Calculated properties

Calculations on the KAgF5 (100) surface (C2/m, #12) (8.5 Å thin film) with r2SCAN yield a mean nearest-neighbour (NN) spacing of 2.053 Å, a slab thickness d between the centres of the outermost atoms of 6.816 Å and a closest atom–atom distance of 1.905 Å. With r2SCAN, we obtain for the ordered PtGe0.5Sn0.5 (100) surface (Pmmn, #59) (7.9 Å thin film) a mean nearest-neighbour (NN) spacing of 2.543 Å, a slab thickness d between the centres of the outermost atoms of 6.269 Å and a closest atom–atom distance of 2.454 Å. Calculations on the BaSrCrO4 (010) surface (P2_1/m, #11) (11.5 Å thin film) with HSE06 yield a mean nearest-neighbour (NN) spacing of 1.973 Å, a slab thickness d between the centres of the outermost atoms of 10.92 Å and a closest atom–atom distance of 1.729 Å. Calculations on the ReCr2O6 (100) surface (P4_2/mnm, #136) (9.0 Å thin film) with r2SCAN yield a mean nearest-neighbour (NN) spacing of 1.873 Å, a slab thickness d between the centres of the outermost atoms of 8.692 Å and a closest atom–atom distance of 1.782 Å. With HSE06, we obtain for the BaSr2CrF8 (110) surface (P-1, #2) (10.6 Å thin film) a mean nearest-neighbour (NN) spacing of 2.236 Å, a slab thickness d between the centres of the outermost atoms of 9.662 Å and a closest atom–atom distance of 1.968 Å. Calculations on the (110) surface of TiMnRhGe (F-43m) (10.5 Å film) with PBEsol yield a mean nearest-neighbour (NN) spacing of 2.511 Å, a slab thickness d between the centres of the outermost atoms of 8.638 Å and a closest atom–atom distance of 2.469 Å. Calculations on the zirconium(IV) oxide (110) surface (C2/m, #12) (9.0 Å thin film) with HSE06 yield a mean nearest-neighbour (NN) spacing of 1.999 Å, a slab thickness d between the centres of the outermost atoms of 7.608 Å and a closest atom–atom distance of 1.946 Å. Calculations on the (001) surface of Zr2TiRh3 (Immm) (14.6 Å film) with r2SCAN yield a mean nearest-neighbour (NN) spacing of 2.646 Å, a slab thickness d between the centres of the outermost atoms of 12.23 Å and a closest atom–atom distance of 2.566 Å. Calculations on a (100) film of Tc2P3 (thickness ~10 Å, As replacing the outermost P atoms) with PBEsol yield a mean nearest-neighbour (NN) spacing of 2.365 Å, a height difference Δz between the highest and lowest atoms of 9.018 Å and a nearest-neighbour distance from a substitution site to the rest of the slab of 2.512 Å. With HSE06, we obtain for the MgHgZnS3 (100) surface (Imm2, #44) (7.9 Å thin film) a mean nearest-neighbour (NN) spacing of 2.373 Å, a slab thickness d between the centres of the outermost atoms of 6.489 Å and a closest atom–atom distance of 2.295 Å. With r2SCAN, we obtain for the ordered Cd0.2Hg0.8Se0.6Te0.4 (100) surface (Imm2, #44) (4.5 Å thin film) a mean nearest-neighbour (NN) spacing of 2.633 Å, a slab thickness d between the centres of the outermost atoms of 3.377 Å and a closest atom–atom distance of 2.575 Å. Calculations on the (001) surface of Sr3SeTe2 (Immm) (13.8 Å film) with HSE06 yield a mean nearest-neighbour (NN) spacing of 3.186 Å, a slab thickness d between the centres of the outermost atoms of 11.80 Å and a closest atom–atom distance of 3.042 Å. With rVV10, we obtain for a sheet of Ta2CrSe6 (C2/m, #12) (1L) a mean nearest-neighbour (NN) spacing of 2.554 Å, a height difference Δz between the highest and lowest atoms of 3.215 Å, a unit-cell edge length a of 3.562 Å and a b lattice parameter of 18.41 Å. With PBEsol, we obtain for a (100) film of NbIr2Cu (t_film ≈ 8 Å, surface ∥ parent {110}_tet, Zn replacing the outermost Cu) a mean nearest-neighbour (NN) spacing of 2.641 Å, a height difference Δz between the highest and lowest atoms of 6.454 Å and a nearest-neighbour distance from a substitution site to the rest of the slab of 2.703 Å. With PBEsol, we obtain for the LaIrSb (10-10) surface (P-62m, #189) (6.5 Å thin film) a mean nearest-neighbour (NN) spacing of 2.786 Å, a slab thickness d between the centres of the outermost atoms of 5.178 Å and a closest atom–atom distance of 2.623 Å. Calculations on the PbB2Se4 (100) surface (I422, #97) (7.4 Å thin film) with HSE06 yield a mean nearest-neighbour (NN) spacing of 2.191 Å, a slab thickness d between the centres of the outermost atoms of 6.045 Å and a closest atom–atom distance of 2.044 Å.